Simulation summary

Compound & Space group & System & Method & Remark & Result \\
\hline
gaseous Hf(OMe)3(OSiMe3) & - & name: trimethoxo(trimethylsiloxo)hafnium & ωB97M-V//ωB97X-D3(BJ) & not checked against measurements; the ion is at best metastable & adiabatic electron affinity -0.64 eV; anion vertical detachment energy 1.21 eV \\
capacitor at V = 0 (film: wurtzite Al$_{0.86}$Sc$_{0.14}$N (0001), both electrodes: NbN (111) with Nb termination) & - & monodomain ordered-alloy ferroelectric (zigzag minority-cation chains) 8 cation layers thick, B1 NbN constrained to its in-plane lattice, abrupt interfaces & r2SCAN+rVV10 & this method missed its lab check; includes any change in the interface's bonding & change in the electron barrier on polarization switching (pointing away from the electrode minus toward it) -1.04 eV; effective screening length -0.035 Å \\
aqueous cleavage of the Si-Si bond of SiF2-Si on an edge of a ten-atom cage cut from silicon and capped with H, as on a (100) face (a cluster model of silicon) by acid hydrolysis with H3O⁺ & - & 3 further explicit waters, etchant at 1 mol/L, a second alternative to the lowest path found, direct path with no adduct & r2SCAN-D4/SMD//B3LYP-D4 & this method missed its lab check; probably too high, as the hydronium must stay beside the bond & Gibbs energy barrier at 25 °C (largest rise from the reactants or any minimum reached first) 135.5 kJ/mol \\
Cu(P(CH$_3$)$_3$)(acac) + Si$_2$H$_6$ thermal ALD process for Cu on Cu(111) & - & doses: 10 Pa for 2 s then 100 Pa for 10 s, with 5 s purges, acac: acetylacetonate & a mean-field microkinetic model on r2SCAN+rVV10//rev-vdW-DF2 (worse than guessing on published processes) & this model missed its lab check; the model has no sink for the precursor's carbon, so any that stays limits growth; no growth of Cu, with solid SiO2 favoured; that may be false, as this functional puts deposition too far uphill; a gap in growth may be false, as a full layer can jam in the model & net Cu growth per cycle (300 °C) 0.00 atoms/nm²; net Cu growth per cycle (400 °C) 0.00 atoms/nm² \\
cubic scandium oxide & - & nitrogen–nitrogen defect pair (NO–NO), charge +2, C2 symmetry, local vibrational mode: the only one, mainly a stretch of N-N & r2SCAN & its lab check passed, but had no case like this & harmonic wavenumber 1462 cm-1; harmonic wavenumber (¹⁵N in place of ¹⁴N at both of the defect's N) 1413 cm-1 \\
initially bare Si(111), with adatoms and rest atoms (2×2), after adsorbing 2.0 HBr per nm² & - & removal of one surface atom as SiBr(g), 1.53 nm² cell & HSE06//r2SCAN+rVV10 & not checked against measurements; a rebuilt layer, which a real surface needn't reach; an upper bound & removal energy (at the easiest site found, with any ligands taken from the surface) 4.53 eV \\
Hf on Si's site near the interface of monoclinic HfO2(001) on amorphous SiO2 & - & distance to interface 2 = 1.6 Å, in a-SiO$_2$, O coordination number 4 & HSE06 & one site in one model; includes a wider rearrangement of the stack; not converged with the cell's size; this method missed its lab check & effective correlation energy U (charge -1) 0.07 eV \\
amorphous form of In$_2$O$_3$ & - & In atom (neighbours O at 2.11, 2.12, 2.12 and 2.13 Å; H at 2.05 Å; nearest metal In at 3.27 Å; 2.05 Å from the defect) at interstitial H (charge -1; as H on metal; nearest metals In at 2.0 Å, In at 2.1 Å, In at 2.4 Å, In at 2.8 Å and In at 3.3 Å) & r2SCAN & not checked against measurements; a learned potential made the glass; usually not the lowest form at this charge; without the cell's charged background, about 0.2 eV higher per unit of positive charge; with the core hole its sign may differ & initial-state In 1s binding-energy shift (relative to its element's mean in the defect-free film) 0.43 eV; initial-state In 1s binding-energy shift (relative to the same atom without the defect) -0.17 eV \\
zero-bias junction of FE Hf$_{0.5}$Zr$_{0.5}$O$_2$(001) (Pca2_1) with N-terminated TiN(111) on both sides & - & 8 cation planes thick, ordered alloy, rock-salt TiN strained to fit the film, abrupt single-domain model, polarization counted from cubic fluorite, with 1/2 O removed for each outermost cation at its top interface, polarized away from the top interface, at the interface that the polarization points away from & r2SCAN+rVV10 & not checked against measurements & areal density of contacts from the film's O to the electrode's N 1.3 per nm²; shortest length of contacts from the film's O to the electrode's N 1.38 Å; mean length of contacts from the film's O to the electrode's N 1.38 Å; areal density of contacts from the film's O to the electrode's Ti 3.8 per nm²; shortest length of contacts from the film's O to the electrode's Ti 1.83 Å; mean length of contacts from the film's O to the electrode's Ti 1.94 Å \\
diamond-cubic Ge & Fd-3m & Ir on Ge's site, neutral, 1 unpaired electron & HSE06 (partly with r2SCAN force constants) + T-matrix & not checked against measurements; leaves out scattering by the defect's spin or reorientation; from a small supercell, whose images affect the defect strongly & lowest resonant phonon-scattering frequency (sharp or broad, from the scattering phase shifts) 1.5 THz \\
gaseous BCl2(StBu) & - & name: (tert-butanethiolato)dichloroborane & binary-encounter-Bethe (BEB) theory on G0W0 levels//ωB97X-D3(BJ) & this method missed its lab check & peak total electron-impact ionization cross section 23.8 Å² \\
TiN(001)/m-HfO$_2$(010)/TiN(001) stack with 7.5 extra O atoms per nm² & - & Hf atom (bonded to 6 O at 1.99 to 2.17 Å; 2.0 Å from the defect's centre; 3.1 Å into the monoclinic HfO2(010) from the electrode's outer plane) at an O vacancy (4.1 Å into the monoclinic HfO2(010) from the electrode's outer plane) in a stack & r2SCAN ΔSCF & atoms' shifts narrowly missed their lab check; one small model of the interface; includes a wider rearrangement of the stack; atoms move off their sites; the defect has rebonded away from its first site; a lower structure may be missing; the shift's zero is unsure by a few tenths of an eV; the frozen core made Hf's shifts 21% too large in test molecules & core-level Hf 4f binding-energy shift (relative to the mean line 3 to 5.5 Å from the metal in the monoclinic HfO2(010) without the defect) 0.11 eV \\
amorphous HfO2 on monolayer WSe2 & - & W atom (bonded to 5 Se at 2.47 to 2.52 Å; 2.9 Å from the defect's centre; 3.0 Å into the monolayer WSe2 from the other interface) at a Se vacancy with added 2 F (charge -1; spin moment 1 μB; 1.3 Å into the monolayer WSe2 from the interface) in a stack & PBEsol ΔSCF on HSE06+D3(BJ) geometries & atoms' shifts narrowly missed their lab check; one small model of the interface; the mean of any spin-split line & core-level W 4f binding-energy shift (relative to the mean line inside the monolayer WSe2 without the defect) -0.37 eV \\
C diffusion along the Σ7 (0001) twist grain boundary in hcp Ru & - & - & PBEsol & the same calculation in r2SCAN missed its lab check & migration barrier of the interstitial C (along [3-1-20]) 2.04 eV; migration barrier of the interstitial C (along [-15-40]) 2.04 eV \\
amorphous Si3N4 with 4.3 NH2 and 4.3 NH per nm² & - & etch step (*N)3Si(NH2) + HF(g) + NH3(g) → (*N)3SiF + NH3(g) + NH3(g) (HF replacing NH2, with NH3 as the proton's relay), at the Si that starts bonded to N at 1.73, N at 1.73, N at 1.79 and N at 1.79 Å, whose 1.73 Å bond breaks, 1.16 nm² cell & r2SCAN+rVV10 & its edge-sharing tetrahedra may be unusually reactive; one patch of a glass that a learned potential made; one site of one small amorphous model; the surface is metastable, as it has a lower form & zero-point correction to the reaction energy (from the separated reactants to the separated products) 0.03 eV \\
a-SiC:H (42 at.% H, Si$_{40}$C$_{44}$H$_{60}$) & - & reaction Si-CH3 + H2S → Si-SH + CH4 of one molecule with one Si-CH3 bond, minimum over the sampled bonds of this type & rev-vdW-DF2 on r2SCAN+rVV10 geometries & barely checked against measurements; the glass is a bond-switching model; probably about 0.2 eV too low, to judge by coupled cluster on molecules & transition-state energy (relative to the free gas and the empty glass) 1.78 eV \\